Simulation summary

We ran BEEF-vdW on a substitutional Cu atom (Cu_Sn) in diamond cubic Sn (1 of 32 replaced) and found that its DOS within ~0.4 eV of E_F is 0.321 states/eV per atom.

We ran N12 on Y8IrZn2 (space group C2/m, #12) (remark: doubtful: it includes the strain energy of another functional's geometry) and found that its E_form is -0.24 eV atom⁻¹.

When ordered Ta0.75Nb0.25P2 (space group P1, #1) is calculated with PBEsol+DMFT, the largest local d moment surviving at long times in the paramagnet is 0.000 μ_B, the max. instantaneous d moment is 1.694 μ_B and the quasiparticle mass enhancement is 1.012.

We ran PBEsol on a (100)-oriented surface of ZrTaCoSi2 (space group I-4m2, #119) (7.5-Å-thick slab) and found that its workfunction is 4.34 eV.

We ran HSE06 on a (001)-oriented surface of Pd6AuZn2 (space group Fmmm, #69) (12.0-Å-thick slab) and found that its theoretical VBM–CBM gap is 0.00 eV.

We ran r2SCAN on a (010)-oriented surface of CdHgZnSe3 (space group Cm, #8) (4.2-Å-thick slab) and found that its E_vac − E_VBM is 5.84 eV.

When ZrRuCo2B (space group P4/mmm) is calculated with r2SCAN, the DOS within ~0.4 eV of E_F is 0.378 states/eV per atom, the spin polarisation near the Fermi level is -36.37 % and the max. atomic spin moment m_s is 0.782 μ_B.

We ran WC on a neutral As antisite on the Ga site (As_Ga) (site 2 of 3) in Ga3P2As (space group Cc, #9) (36-atom supercell, referenced to the pure elements) (remark: doubtful: it includes the strain energy of another functional's geometry) and found that its defect formation enthalpy ΔH_f is 2.36 eV.

When Pt2GeSi2 (space group P21/m, #11) is calculated with PBEsol, the cell volume per atom is 16.9 Å^3/atom.

When an ultrathin sheet of SnTeS4 (space group Pmn21, #31) (4-layer) is calculated with TASK, the electron affinity is 4.82 eV.

We ran HSEsol on an As dopant on a Se site (As_Se) (site 1 of 2) in a sheet of ZrSe2I2 (1 of 12 replaced) and found that its electron affinity is 4.82 eV.

We ran HSE06 on a neutral Rb antisite on the Na site (Rb_Na) in RbNaCuP (space group P21/m, #11) (32-atom supercell, referenced to the pure elements) (remark: doubtful: it includes the strain energy of another functional's geometry) and found that its defect formation enthalpy ΔH_f is 0.44 eV.

When a (100)-oriented surface of YMn2Ge2 (space group I4/mmm, #139) (5.8-Å-thick slab) is calculated with PBEsol, the specific surface energy is 2.00 J/m^2.

When CdSnS2 (space group P63mc) is calculated with PET-MAD-S 1.6 (machine-learned potential), the lowest Γ-point phonon frequency excluding acoustic modes (imaginary reported as negative) is 19.85 cm⁻¹.

When a W dopant on a Nb site (W_Nb) in Ti2NbRuAl4 (space group Pmmm, #47) (1 of 4 replaced) is calculated with PBEsol, the DOS within ~0.4 eV of E_F is 0.639 states/eV per atom.

When a neutral Te vacancy (V_Te) (site 4 of 4) in Zr3SnTe8 (space group P63mc, #186) (cell size N_atoms = 24) is calculated with HSEsol, the DOS within ~0.4 eV of E_F is 0.233 states/eV per atom.